formula & system & theory & remark & result \\
\hline
tungsten substituting for aluminum at the Σ9 (221)[1-10] symmetric tilt grain boundary in CsCl-type NiAl & solute concentration at the boundary of 1 atom/0.74 nm² & GGA-PBEsol & not checked against measurements & segregation energy from a substitutional site in bulk NiAl (negative if bound) (most stable site) -0.70 eV \\
Mn_Al substitutional defect at the coincidence-site interface of NiAl(110) and cubic (3C) SiC(111) with Si termination & Al-site substitutional solute 3.1 Å off the interface plane, 1 solute per 1.16 nm², 10:14 surface-cell ratio, 10.9° in-plane rotation, SiC under 1.4% and -0.6% strain & r²SCAN & not checked against measurements; an idealized interface, with no sites tried inside the SiC & segregation energy from a substitutional site in bulk NiAl (negative if bound) -0.14 eV \\